{"formula": "bcc W Σ11 (113)[1-10] symmetric tilt grain boundary containing Cl", "case": "substituted for W where the boundary is most open, one solute atom per 1.00 nm² of grain boundary", "xc": "r2SCAN meta-GGA", "remark": "this method missed its lab check; the solute relaxes over 1 Å off that site", "solute segregation energy, referenced to a substitutional site in bulk W (negative values favour segregation) [eV]": -2.35}